| compound | method | remark | E_a from the adsorbed reactant [eV] |
|---|---|---|---|
| decomposition of adsorbed cyclic CH(O)CHCHCHCH to adsorbed cyclopentadienyl and adsorbed atomic oxygen on the (10-15) surface of ruthenium | r²SCAN+rVV10//rev-vdW-DF2 | the same calculation in rev-vdW-DF2 missed its lab check | 0.15 |